compound, symmetry, case, functional, result
ordered Hf0.5Ti0.5SnC2, "P3m1, #156", -, DFT (PBEsol), formation enthalpy 0.34 eV per atom
LiHgBiF6, "P3, #143", "+1% strain along the [0001] axis, no transverse cell relaxation", HISS, computed minimum direct band gap 6.283 eV
Sn3ZnO4, Amm2, -2% biaxial strain in the (001) plane, HSE06+D3, minimum optical phonon frequency ω_min at the Γ point (imaginary modes negative) 79.11 cm^-1
Ta2Si3C5, "P3m1, #156", [0001] axis strained uniaxially by -1.5%, r2SCAN meta-GGA, length of lattice vector a 3.195 angstrom; unit-cell parameter c 13.34 angstrom; density 7.130 g/cm³; average distance from each atom to its closest neighbor 1.929 angstrom; d_min(Si–first shell) 1.879 angstrom; maximum first-shell bond length around silicon 1.952 angstrom